{"compound": "MgYIr2In2", "space_group": "P-3m1", "method": "LDA+SOC", "density of states within about 0.2 eV of the Fermi energy [states/eV per atom]": 0.424}
{"compound": "Sc3Bi2S", "space_group": "Immm", "method": "optB88-vdW", "density of states within about 0.2 eV of the Fermi energy [states/eV per atom]": 0.461}
{"compound": "In3Au4Sn", "space_group": "Im-3m", "system": "on the lattice of Mg3Au4Sn", "method": "hybrid DFT (HSE06)", "density of states within about 0.2 eV of the Fermi energy [states/eV per atom]": 0.335}
{"compound": "CoCuAl2", "space_group": "Fm-3m", "system": "on the lattice of IrCuAl2", "method": "WC", "density of states within about 0.2 eV of the Fermi energy [states/eV per atom]": 0.581, "average Fermi velocity [10⁵ m/s]": 5.110, "largest single-site spin moment (m_max) [μ_B]": 0.000}
{"compound": "cubic IrCd₂", "space_group": "Fm3̄m, no. 225", "system": "at the lattice parameters of IrIn₂", "method": "SCAN", "density of states within about 0.2 eV of the Fermi energy [states/eV per atom]": 0.462, "average Fermi velocity [10⁵ m/s]": 5.851}
{"compound": "V2Pd", "space_group": "Fmmm", "method": "WC", "density of states within about 0.2 eV of the Fermi energy [states/eV per atom]": 1.054, "average Fermi velocity [10⁵ m/s]": 3.026}
{"compound": "tetragonal NbTa₇", "space_group": "P4/mmm, no. 123", "method": "DFT (PBEsol)", "density of states within about 0.2 eV of the Fermi energy [states/eV per atom]": 1.369}
{"compound": "B11 TiAg", "method": "DFT (PBEsol)", "remark": "doubtful: the average over energy may be far from the value at the Fermi level itself, and can even change the other way", "density of states within about 0.2 eV of the Fermi energy [states/eV per atom]": 0.476}
{"compound": "monoclinic Re₃S₃SeTe₂", "space_group": "Cm, no. 8", "method": "DFT (PBEsol)", "density of states within about 0.2 eV of the Fermi energy [states/eV per atom]": 0.233, "spin polarization around the Fermi energy [%]": 18.58, "largest single-site spin moment (m_max) [μ_B]": 0.481}
{"compound": "B2 CoGa", "method": "DFT (r2SCAN)", "density of states within about 0.2 eV of the Fermi energy [states/eV per atom]": 0.615, "average Fermi velocity [10⁵ m/s]": 2.506}
{"compound": "orthorhombic Ag₄Al₃", "space_group": "Immm, no. 71", "system": "ε_biax = +1% in the (001) plane", "method": "vdW-DF-cx", "density of states within about 0.2 eV of the Fermi energy [states/eV per atom]": 0.276}
{"compound": "monoclinic ZrTi₃Si₄", "space_group": "Cm, no. 8", "system": "uniaxial [100] strain of +2%, laterally clamped", "method": "WC", "density of states within about 0.2 eV of the Fermi energy [states/eV per atom]": 0.383, "strain energy per atom [meV/atom]": 4.123, "σ_uniaxial (tensile > 0) [GPa]": 4.215}